Task: estimate the DFT (r2SCAN) result for Mn at the Σ5 (210)[001] symmetric tilt grain boundary in fcc Ir (most stable site, one solute atom per 0.83 nm²).
Answer: d_min(Mn-Ir) at the Mn solute 2.82 angstrom, q_Bader of the Mn solute 1.04 e, Hirshfeld magnetic moment on the Mn solute atom 3.94 μB and V_Vor(Mn solute) 17.1 Å³

Task: estimate the DFT (r2SCAN) result for Mn substituting for Ir at the Σ5 (310)[001] symmetric tilt grain boundary in IrAl with the CsCl structure (most stable site, one solute atom per 0.85 nm²).
Answer: d_min(Mn-Ir) at the Mn solute 2.46 angstrom, d_min(Mn-Al) at the Mn solute 2.63 angstrom, q_Bader of the Mn solute 0.49 e, Hirshfeld magnetic moment on the Mn solute atom 3.64 μB and V_Vor(Mn solute) 15.3 Å³